Q: What does r2SCAN with HSE06 band edges give for As on Sn's site in chalcopyrite BeSnAs2 [I-42d]?
A: The unpaired electrons (charge +1) is 0.00, the unpaired electrons (charge 0) is 1 and the unpaired electrons (charge -1) is 0.00.

Q: What does HSE06 give for the (001) surface of La3SbO7 [Cmcm] (ending in 2 O over LaSb, from the bulk band edges)?
A: The electron affinity is 2.1 eV.

Q: What does r2SCAN with HSE06 band edges give for aluminum on the gallium site (AlGa) in ordered Ga1.75Al0.25O3 [P-1] (Wyckoff 2i, x = 0.09, y = 0.09, z = 0.7, growth conditions giving the defect its lowest formation energy)?
A: The formation energy with Fermi level in mid gap is 0.00 eV.

Q: What does r2SCAN with HSE06 band edges give for a nitrogen substitutional on sulfur (NS) in HgBeS2 [I-42d] (under the most favorable growth conditions for the defect)?
A: The formation energy with Fermi level at valence band top (charge +1) is 2.77 eV and the formation energy with Fermi level at valence band top (charge -1) is 3.98 eV.

Q: What does r2SCAN+U give for a random alloy of Ni0.25Mg0.75WO4 [P2/c]?
A: The mean nearest neighbour distances (Ni–O) is 2.07 Å and the mean nearest neighbour distances (Mg–O) is 2.09 Å.

Task: estimate the r2SCAN+rVV10 result for the TlTmSe2(10-17) surface [R-3m] (top layer half a layer of Tl, then Se, from the bulk band edges) (remark: 4f levels left out).
Answer: electron affinity 2.8 eV

Task: estimate the r2SCAN with HSE06 band edges result for interstitial O in SrLa2O4 [Fd-3m] (in the growth that favours it most).
Answer: formation energy with Fermi level in mid gap 0.87 eV

Task: estimate the r2SCAN with HSE06 band edges result for a nitrogen substitutional on oxygen (NO) in AgCuAl2O4 [P-6m2] (2g position, fractional coordinates 0, 0, 0.18, growth environment where the defect forms most readily) (remark: further charges may be stable).
Answer: formation energy with Fermi level in mid gap 3.97 eV

Q: What does r²SCAN give for the (001) surface of SrNiGe3 [I4mm] (ending in Sr over Ge)?
A: The work function is 2.2 eV.

Task: estimate the r²SCAN result for interstitial germanium diffusion in tetragonal SnO (charge state 0).
Answer: migration barrier (within the (0 0 1) plane) 0.59 eV and upper bound on the migration barrier (in all three dimensions) 1.57 eV

Q: What does r2SCAN+rVV10 with HSE06 band edges give for a manganese substitutional on gallium (MnGa) in GaSb?
A: The unpaired electrons (charge 0) is 4 and the unpaired electrons (charge -1) is 5.

Task: estimate the HSE06 result for the MnSnF6(10-14) surface [R-3] (top layer F, then F, from the bulk band edges).
Answer: ionization potential 8.9 eV

Task: estimate the r²SCAN result for the juangodoyite Na2Cu(CO3)2(102) surface [P21/c] (top layer NaO, then O, from the bulk band edges).
Answer: electron affinity 4.5 eV

Task: estimate the r²SCAN result for the (001) surface of Cr3PdN [P-4m2] (ending in Cr over N).
Answer: work function 4.2 eV

Task: estimate the HSE06 result for a magnesium substitutional on silicon adjacent to a carbon substitutional on silicon (MgSi–CSi) in β-Si3N4 [P63/m] (remark: some electrons of C_Si–Mg_Si(-4) may be the host's own; C_Si–Mg_Si(-4) may not be converged; C_Si(-4) can rearrange into a lower defect; some electrons of C_Si(-4) may be the host's own; C_Si(-4) may not be converged).
Answer: binding energy (positive if they attract) (Fermi level at the conduction band's bottom) -1.77 eV

Task: estimate the r2SCAN+U result for the MnVO4(001) surface [Imma] (top layer 2 O, then V).
Answer: surface energy 0.4 J/m²

Task: estimate the r²SCAN result for the (001) surface of Y6AuS5 [C2/m] (ending in half a plane of AuS2 over 3 Y).
Answer: work function 4.0 eV

Task: estimate the r2SCAN+U result for the (001) surface of gillespite II (BaFeSi4O10) (top layer Ba, then 2 O).
Answer: moment within spheres of topmost atoms (Fe) 3.42 μB

Task: estimate the HSE06 result for a random alloy of LuV0.5P0.5O4 [I41/amd].
Answer: theoretical band gap with spin-orbit coupling 4.77 eV and theoretical gap bowing 5.94 eV

Q: What does r2SCAN with HSE06 band edges give for a missing sulfur atom (VS) in CaCu2S2 [P-3m1]?
A: The zero phonon line (hole capture at charge -1) is 2.12 eV, the relaxation energy (hole capture at charge -1) is 0.75 eV, the mean phonon energy (hole capture at charge -1) is 14 meV, the lower bound on the Huang Rhys factor (hole capture at charge -1) is 54.7, the classical barrier to nonradiative capture (hole capture at charge -1) is 0.63 eV and the emission peak if radiative (hole capture at charge -1) is 1.38 eV.

Q: What does HSE06 give for interstitial hydrogen adjacent to a missing titanium atom (H_i–V_Ti) in anatase TiO2 [I41/amd] (remark: the host may rearrange around v_Ti–H_i(+1); the host may rearrange around v_Ti(0))?
A: The binding energy (positive if they attract) (v_Ti(0) + H_i(+1) → v_Ti–H_i(+1)) is 0.82 eV.

Task: estimate the r2SCAN+rVV10 result for the ordered HgTe0.75Se0.25(010) surface [Pmn21] (top layer Hg2Te2, then HgTeSe).
Answer: tensile surface stress averaged over directions 0.4 N/m

Task: estimate the r2SCAN with HSE06 band edges result for N on O's site in tetragonal LaOF [P4/nmm].
Answer: emission width at 300 K (electron capture at charge 0) 0.62 eV

Task: estimate the r2SCAN+rVV10 with HSE06 band edges result for a fluorine substitutional on oxygen (FO) in O1-NiO2 (remark: further charges may be stable).
Answer: transition level above valence band (+1/0) 1.48 eV and transition level below conduction band (+1/0) 1.01 eV